Calculated properties

According to PBEsol, AuRhS₂ (No. 13) (using the AuCoS₂ cell parameters) has a bulk modulus of 192 GPa. According to PET-MAD-S 1.6 (machine-learned potential), InGaPSb (No. 17) has a bulk modulus of 55 GPa. According to SevenNet-l3i5 (machine-learned potential), Zr₃IrPdIn₃ (No. 174) has a bulk modulus of 113 GPa. At the Stillinger-Weber (force field) level, Cd₅HgSSe₅ (No. 156) shows a bulk modulus of 55 GPa. At the MACE-MPA-0 (machine-learned potential) level, MnZnCd2In3 (C2/m) shows a bulk modulus of 46 GPa. At the MACE-MPA-0 (machine-learned potential) level, Rh₅Co (No. 164) shows a bulk modulus of 269 GPa. According to HSE06, Ag₃TlHfS₄ (No. 215) has a bulk modulus of 33 GPa. At the MACE-MPA-0+D3(BJ) (machine-learned potential) level, SnIBr₂ (No. 12) shows a bulk modulus of 8 GPa. At the PBEsol level, Cr4AgZnS8 (F-43m) shows a bulk modulus of 98 GPa. At the vdW-DF-cx level, CuSnSb (No. 216) shows a bulk modulus of 67 GPa. At the PET-MAD-S 1.6 (machine-learned potential) level, Al₅N₂PAs₂ (No. 44) shows a bulk modulus of 104 GPa. At the r2SCAN level, Hf6InBi (Pm-3) shows a bulk modulus of 113 GPa. According to PBEsol, PbCdSn₂S₄ (No. 10) has a bulk modulus of 64 GPa. According to SevenNet-l3i5 (machine-learned potential), P₄Te₃ (No. 166) (remark: doubtful: it relaxed to a cell whose proportions differ from the given one's by over 8%) has a bulk modulus of 28 GPa. According to r2SCAN, AgTaF₆ (No. 132) has a bulk modulus of 41 GPa. At the r2SCAN level, Cs₂Se₅ (No. 12) shows a bulk modulus of 16 GPa. According to PET-OMAD-S (machine-learned potential), Cs4HgP2 (R-3m) has a bulk modulus of 15 GPa. According to PBEsol, Mg₂Hg₃ZnS₆ (No. 156) has a bulk modulus of 61 GPa. According to r2SCAN, ScHfAu₄Si₂ (No. 38) (using the ScHfPt₄Si₂ cell parameters) has a bulk modulus of 229 GPa. According to r2SCAN, ZrNi₄S₄ (No. 121) has a bulk modulus of 108 GPa. At the PET-MAD-S 1.6 (machine-learned potential) level, CsNaCd₂Sb₂ (No. 164) shows a bulk modulus of 24 GPa. At the PBEsol level, 9R-BaSiO₃ shows a bulk modulus of 147 GPa. According to PET-OMAD-S (machine-learned potential), PbZn₃Se₃Te (No. 44) has a bulk modulus of 37 GPa. According to PBEsol, ScAg5As (P4/mmm) (on the lattice of ScPd5As) has a bulk modulus of 214 GPa.